r2SCAN+U predicts that PbCu6O8 (Fm-3m) has a shear modulus of 42 GPa and a Young's modulus of 116 GPa.
r2SCAN gives La2Ir2O7 (Imma) a shear modulus of 71 GPa and a Young's modulus of 190 GPa.
r2SCAN gives Na8GdGa5Ge6O24(BH4)2 (P-4) a shear modulus of 18 GPa and a Young's modulus of 47 GPa.
r2SCAN predicts that InPO4 (P3121) has a shear modulus of 11 GPa and a Young's modulus of 27 GPa.
r2SCAN+rVV10 predicts that Ta2WMo2O14 (Pmn21) has a shear modulus of 62 GPa and a Young's modulus of 165 GPa.
r2SCAN gives Fe4NiSb4 (I4/m) a shear modulus of 18 GPa and a Young's modulus of 50 GPa.
r2SCAN gives Ba2GeO4 (C2/m) a shear modulus of 26 GPa and a Young's modulus of 71 GPa.
r2SCAN gives GdTiTaO6 (P212121) a shear modulus of 96 GPa and a Young's modulus of 247 GPa.
r2SCAN gives Co3WN4 (Pmn21) a shear modulus of 46 GPa and a Young's modulus of 125 GPa.
r2SCAN+U gives FeO(OH) (P-1) a shear modulus of 33 GPa and a Young's modulus of 89 GPa.
r2SCAN+D4 gives Lu4GeC2 (R-3m) a shear modulus of 51 GPa and a Young's modulus of 127 GPa.
r2SCAN predicts that fluorite-type PtGa2 (Fm-3m) has a shear modulus of 23.4 GPa and a Young's modulus of 66.3 GPa.
r2SCAN gives Hf2Mo2SiO12 (Pbcn) a shear modulus of 31 GPa and a Young's modulus of 75 GPa.
r2SCAN+D4 gives BiCu2SbS4 (Pmn21) a shear modulus of 29 GPa and a Young's modulus of 74 GPa.
r2SCAN gives NaCo3O6 (Cmcm) a shear modulus of 40 GPa and a Young's modulus of 103 GPa.
r2SCAN+rVV10 predicts that Sc2Ge2Te5 (P-3m1) has a shear modulus of 23 GPa and a Young's modulus of 57 GPa.
r2SCAN gives K2CaHgF6 (R3) a shear modulus of 12 GPa and a Young's modulus of 32 GPa.
r2SCAN gives K3W2O7 (I4/mmm) a shear modulus of 61 GPa and a Young's modulus of 156 GPa.
r2SCAN gives Ca3Al2O6 (I4/mmm) a shear modulus of 79 GPa and a Young's modulus of 202 GPa. As measured, Ca3Al2O6 (Pa-3) has a Young's modulus of 145 GPa.
r2SCAN gives Al7IrW12O48 (P1) a shear modulus of 36 GPa and a Young's modulus of 87 GPa.
r2SCAN predicts that Mn3O(SeO3)3 (C2/m) has a shear modulus of 23 GPa and a Young's modulus of 59 GPa.
r2SCAN gives Y16ZnSi11 (P-4) a shear modulus of 43 GPa and a Young's modulus of 108 GPa.
r2SCAN gives Ru2MnSb (Fm-3m) a shear modulus of 107 GPa and a Young's modulus of 274 GPa.
r2SCAN predicts that CoOsGe2 (P21) has a shear modulus of 85 GPa and a Young's modulus of 222 GPa.
r2SCAN+rVV10 predicts that ordered CdSe0.75S0.25 (Pmn21) has a shear modulus of 14 GPa and a Young's modulus of 40 GPa.
r2SCAN predicts that Sc6Cu16Al7 (Fm-3m) has a shear modulus of 72 GPa and a Young's modulus of 180 GPa.
r2SCAN gives IrSi2 (P4/mbm) a shear modulus of 47 GPa and a Young's modulus of 130 GPa.
r2SCAN+rVV10 gives Zr5Pt2Cu3In3Sn2 (C2) a shear modulus of 67 GPa and a Young's modulus of 171 GPa.
r2SCAN gives BaSr2O3 (P-3m1) a shear modulus of 50 GPa and a Young's modulus of 126 GPa.
r2SCAN predicts that RaNiC2 (P4/nmm) has a shear modulus of 21 GPa and a Young's modulus of 57 GPa.
LDA predicts that In2Ti8N7 (P-6m2) has a shear modulus of 138 GPa and a Young's modulus of 343 GPa.
r2SCAN predicts that RbCu3Se2 (P-3m1) has a shear modulus of 10 GPa and a Young's modulus of 26 GPa.